Calculated properties

formula; symmetry; method; bulk modulus B [GPa]; experiment
ErCuIn; P-62m; r²SCAN; 87; -
Zr2Ti3Nb2; C2/m; r²SCAN; 107; -
Ca2Au2Al6Si3; I4mm; r²SCAN; 87; -
wadsleyite (Mg2SiO4); Imma; r²SCAN; 172; bulk modulus = 172 GPa (wadsleyite, adiabatic)
Ca2IrAuC; P4/mmm; r²SCAN; 86; -
Sc2Ni12P7; P-6; r²SCAN; 195; -
ErAgGe; P-62m; r²SCAN; 96; -
Ti3Ga2Sn; Cmmm; r²SCAN; 111; -
cubic perovskite AgMgF3; -; r²SCAN; 93; -
La3Ni4Al2; C2/m; r²SCAN; 81; -
RbIn3Cr2O8(OH)6; R-3m; r²SCAN; 38; -
Heusler Ru2MnSn; -; r²SCAN; 204; -
Co2CuGe; I4/mmm; r²SCAN; 171; -
Cr6GaAs; R-3; r²SCAN; 88; -
Ba2AlRuO6; R-3m; r²SCAN; 137; -
MnAuF6; C2/c; r2SCAN+U; 37; -